{"compound": "Li₂IrCl₆", "space_group": "R3̄, rhombohedral", "system": "2D slab, 1L", "method": "rMS-RPBEl", "remark": "doubtful: it includes the strain energy of another functional's geometry", "formation energy per atom [eV per atom]": -1.0}
{"compound": "VCrGe₂O₈", "space_group": "Imm2, orthorhombic", "method": "LAK", "remark": "doubtful: it includes the strain energy of another functional's geometry", "formation energy per atom [eV per atom]": -2.1}
{"compound": "BeCd₄Se₄S", "space_group": "I4̄, tetragonal", "method": "GGA-PBEsol", "formation energy per atom [eV per atom]": -0.6}
{"compound": "Sc₂Bi₂Sb₂Te₉", "space_group": "Cm, monoclinic", "method": "rVV10", "formation energy per atom [eV per atom]": -0.5}